* VSeTe in P-3m1, sheet, 1 layer: PBE+D3(BJ) (remark: doubtful) CBM depth below vacuum 5.24 eV
* TiNbB2 in Amm2, neutral B vacancy (site 2 of 2), 28-atom cell: LAK density of states N(E) averaged over approximately EF ± 0.4 eV 0.396 states/eV per atom
* Sc5InN6 in C2/m: optB88-vdW (remark: doubtful: it includes the strain energy of another functional's geometry) E_form -1.79 eV atom⁻¹
* hexagonal sodium bismuthide (10-10) surface in P63/mmc, 4.7 Å thick layer: LAK valence band maximum below the vacuum level 2.77 eV